Simulation summary

rock-salt CsCl (space group Fm-3m), (001) surface, 13.8 Å film; r²SCAN+D3(BJ); ionization potential: 6.1 eV [experimental value: CsCl (Pm-3m): ionisation energy 7.71 eV (photoelectric threshold)]
Be$_2$CdZnTe$_3$Se (010) (space group Cm, monoclinic), 6.2-Å-thick slab; DFT-LDA; calculated smallest direct gap: 1.951 eV